First-principles data

Within HSE06, nitrogen substituting for oxygen together with added fluorine near the amorphous Al<sub>2</sub>O<sub>3</sub>/amorphous InGaZnO<sub>4</sub> interface (z = 0.2 Å into amorphous InGaZnO<sub>4</sub>, with z = 0 at interface 1) (remark: one site in one model; its depth differs with its charge; this method missed its lab check) is found to have an a<sub>iso</sub> (14N, atom with the most spin, q = +3) of 13.5 MHz.
Substitutional W on the In site (W<sub>In</sub>) in InN (growth conditions Δμ_W = -1.09 eV and Δμ_In = 0 eV, measured from the elemental solids or gases) was studied in r2SCAN with HSE06 band edges (remark: an unsure finite-size correction; not checked against measurements), where its formation energy at the VBM for charge state +3 equals -3.50 eV and its formation energy with the Fermi level at midgap equals -2.48 eV.
Substitutional C on the O site (C<sub>O</sub>) in monoclinic HfO<sub>2</sub> [P2<sub>1</sub>/c, no. 14] (3-fold Hf-coordinated O site, mean distance 2.08 Å, total magnetic moment 1 μB for q = +1 and 0 μB for q = 0, metastable configuration for q = 0) was studied in DD-r2SCAN (remark: it has rearranged away from the named sites; one charge is never the lowest (negative U); the carrier changes its orbital on the way; the host also self-traps holes; from an extrapolated curve; such barriers missed their lab check, and real ones can be far lower), where its classical h⁺ capture barrier (CCD curve crossing, q<sub>initial</sub> = 0) equals 1.73 eV.
Co-doped m-ZrO<sub>2</sub> (P21/c), 6.25 cat% Co, with 3.12% compensating O vacancies (zero stress, one Zr<sub>30</sub>Co<sub>2</sub>O<sub>62</sub> special quasirandom structure (SQS)) was studied in HSE06 (remark: not checked against measurements), where its theoretical bandgap (counting any defect levels) equals 4.48 eV.
the reaction Ti(N(CH3)2)4(g) + 2 SiH2I2(g) → TiSi2(s) + 4 CH3NCH2(g) + 2 H2(g) + 4 HI(g) was studied in optB88-vdW//rev-vdW-DF2 (remark: this method missed its lab check, putting depositions too far uphill), where its electronic energy change of the reaction, ΔE equals 7.78 eV, its reaction Gibbs energy at 200 °C with all gaseous species at partial pressures of 1 bar equals 2.49 eV, its reaction Gibbs energy at 300 °C with all gaseous species at partial pressures of 1 bar equals 1.57 eV and its reaction Gibbs energy at 400 °C with all gaseous species at partial pressures of 1 bar equals 0.63 eV.
the nitrogen-on-oxygen substitutional defect in amorphous indium-gallium-zinc oxide (In:Ga:Zn molar ratio of 2:1:3) (O site with bonds to Zn (1.88, 1.92 Å) and In (2.04 Å) before defect formation, ε<sub>F</sub> at the CBM, μ = ½E(N<sub>2</sub>) and ½E(O<sub>2</sub>)) was studied in r2SCAN (remark: a learned potential made the glass; not checked against measurements, and a related check on crystals missed; one site in one model; includes a lasting rearrangement of the glass), where its E^f (q = +1) equals 4.15 eV.
A Zn atom (bonded to 5 O; 3.61 Å from the defect) at an O vacancy holding one H (charge -1; as H on metal; the missing O was bonded to 3 In and 1 Ga; nearest metals Ga at 2.0 Å, In at 2.3 Å, In at 2.3 Å, In at 2.8 Å and Zn at 3.5 Å) in In-Ga-Zn oxide (amorphous, 3:2:1 metal atomic ratio) was studied in HSE06 on r2SCAN geometries (remark: such values missed their lab check; a learned potential made the glass; it may ionize in a larger cell; metals trap two of the electrons, and in HSE06 such forms are almost never as stable as charge +1; includes a lasting rearrangement of the glass), where its ⁶⁷Zn C_Q equals 29.5 MHz.
A C atom (in a molecule with no bond to the surface; bonded to 2 C; one of 2 alike) of intact adsorbed 3-hexyne on amorphous SiO<sub>2</sub> with a surface OH density of 4.1 nm⁻² (at a coverage of 0.69/nm²) was studied in r2SCAN on r2SCAN+rVV10 geometries (remark: one small patch, and a learned potential made the glass; the surface is metastable, as it has a lower form), where its ground-state Bader charge of C equals -0.15 e, its atoms-in-molecules (AIM) charge on C with the core vacancy present and its charge counted equals -1.30 e and its extra electrons in the adsorbate's Bader volumes with the core hole relative to the ground state (overestimate of charge transfer) equals 0.09.